Computed values

Q: What does LDA give for ideal beta-cristobalite GeO2 (Fd-3m)?
A: The E_f is -1.67 eV atom⁻¹.
Measurements on GeO2 (phase not stated) find a formation enthalpy of -580 kJ/mol (298 K).